| crystal | space group | case | theory | remark | result |
|---|---|---|---|---|---|
| InGaZnO₄ (amorphous, quench rate = 3 K/ps) | - | O atom (bonded to 2 In, 1 Ga and 1 Zn at 1.94 to 2.35 Å), defect-free, quenched sample 5 | r²SCAN | such values missed their lab check; a learned potential made the glass | nuclear quadrupole coupling constant C_Q of ¹⁷O 2.42 MHz; electric field gradient asymmetry parameter 0.70 |
| gas-phase proton-transfer reaction HfCl₄ + HCOOH → Hf(HCOO)Cl₃ + HCl | - | - | PBE0-D3(BJ)//ωB97X-D3(BJ) | the same calculation in ωB97M-V missed its lab check on transition metals' reaction enthalpies | ΔH_rxn at 298 K 2.8 kJ/mol |
| [SiO₂(C₆H₅O)(OH)]2- in aqueous media | - | tetrahedral, singlet, ligand bound by 1 phenolic O; ligand, in any protonation state: phenolate | ωB97M-V/SMD//B3LYP-D4 with no outer waters | - | ε_HOMO -8.163 eV; E(LUMO) (may correspond to a diffuse state) 0.990 eV; ΔG_solv (implicit solvent) -936.8 kJ/mol; dipole moment μ about the centre of mass 20.87 D |
| gas-phase dissociative ionization e⁻ + Se(SMe)2 → Se(SMe)⁺ + SMe + 2 e⁻ | - | - | PBE0-D3(BJ)//ωB97X-D3(BJ) | not checked against measurements | thermodynamic energy threshold E_thr at 0 K 10.64 eV |
| amorphous SiO₂ surface at a coverage of 4.1 OH per nm² | - | In atom (in CH3In; bonded to C, and to 2 O of the surface) of the adsorbed product of the step O-H* + O-InMe2* → (O)2InMe* + CH4 (earlier: InMe3 binds at O-H and loses Me as CH4), coverage 0.69 per nm² | r2SCAN on r2SCAN+rVV10 geometries | one small patch, and a learned potential made the glass; the surface is metastable, as it has a lower form; the product may have lower forms | ground-state Bader charge of In 1.60 e; Bader charge on In in the core-hole state, including the charge of the hole 2.02 e; number of electrons gained by the adsorbate on core-hole formation from Bader analysis, which overestimates the charge transfer 0.32 |
| dimerized Si(100)-(2×1) surface saturated with one H atom per dimer atom | - | reaction Si-H* + MoOCl4 → Si-(MoOCl4·H)*, 1.18 nm² cell | r2SCAN+rVV10 | - | H–Mo separation at the saddle point for the bond that forms 1.86 Å; O–Si separation at the saddle point for the bond that forms 1.74 Å; Si–H separation at the saddle point for the bond that breaks 1.67 Å; lower bound on the magnitude of the imaginary vibrational frequency at the transition state 63 1/cm |
| B4 ZnO | - | sodium incorporated on the zinc sublattice, charge -1, no free-carrier scattering, 1e20 defects/cm³, 300 K, relaxation-time approximation | HSE06 (partly with r2SCAN force constants) + T-matrix and Boltzmann transport | the same calculation in r2SCAN missed its lab check on dopants that give free carriers; the defect's scattering is probably a little low | phonon frequency f_50 at 50% of the accumulated κ_ph 2.0 THz; mean free path below which phonons carry 50% of the heat 160 nm |
| amorphous HfO₂ surface at a coverage of 6.7 OH per nm² | - | Mo atom (bonded to 2 O and 2 Cl, and to 2 O of the surface) of intact adsorbed MoO2Cl2, coverage 0.84 per nm² | r2SCAN on r2SCAN+rVV10 geometries | one small patch, and a learned potential made the glass | ground-state Bader charge of Mo 2.62 e |
| W dopant on the Hf site at the 180° (010) domain wall in orthorhombic Pca2_1 HfO₂ | - | with the tetragonal pattern kept and the polar layers in register, charge +2, defect at (0, 0, 0) of the non-polar parent's cell, one defect per 53 Å² of wall, wall moving with oxygen staying in its cation tetrahedron | HSE06 on r2SCAN+rVV10 geometries | not checked against measurements | E_b of the pristine domain wall (same wall area) 0.254 eV |
| polar orthorhombic (Pca21) Hf0.5Zr0.5O2 with Sn on 6.25% of the cation sites and uncompensated vacancies on 1.56% of the O sites | - | stress-free, one quasi-random Hf15Zr15Sn2O63 cell, uniform polarization reversal with the polar and spacer layers swapping roles | GGA-PBEsol | not checked against measurements | relative energy of the reversed state (initial state = 0, dopants not redistributed) 18.6 meV per formula unit; P_s = ΔP/2 along the c axis 50.7 μC cm⁻² |
| gaseous InCl2(OH2) | - | name: aquadichloroindium | ωB97M-V without VV10//ωB97X-D3(BJ) | - | magnitude of the dipole moment 2.82 D |
| adsorbed ZrCl₄ on a hydroxylated rutile SnO₂(110) slab with 4.7 terminal OH and 4.7 bridging OH per square nanometre | - | coverage 0.78 per nm², intact | rev-vdW-DF2//r2SCAN+rVV10 | not checked against measurements; depends on the slab's thickness | adsorption energy E_ads (negative = exothermic) -1.38 eV |
| splitting of a free SnCl₂(NH₃) molecule into neutral SnCl(NH₃) and Cl fragments | - | - | CCSD(T)//ωB97X-D3(BJ) | not checked against measurements | BDE at 0 K 4.14 eV |
| clean tungsten (110) surface | - | reaction [S]* + MoO2Cl2 → Cl* + [S]MoO2Cl* at a full inhibitor layer of butanethiol (bound by BuSH → C4H9* + S* + ½ H2; 2.7 per nm²), 1.48 nm² cell | optB88-vdW//r2SCAN+rVV10 | not checked against measurements; the top may be a constrained point on the way into the layer | transition-state energy relative to the separated reactants -0.70 eV |
| wz-GaN with a cation-site Sc concentration of 8.33% | - | (0001) film at 0% biaxial strain, one quasi-random Ga44Sc4N48 cell | HSE06 on r2SCAN+rVV10 geometries | this method missed its lab check | calculated bandgap (counting any defect levels) 3.43 eV |
| θ-TaN | P-6m2, No. 187 | silicon incorporated on the tantalum sublattice | RPBE | a doubtful electronic state; not checked against measurements | relaxation volume ΔV_rel -1.3 Å³; slope of the defect formation energy versus biaxial strain in the (001) plane (tensile positive) 128 meV/%; slope of defect formation energy vs. axial tensile strain, uniaxial stress in the [100] direction 45 meV/% |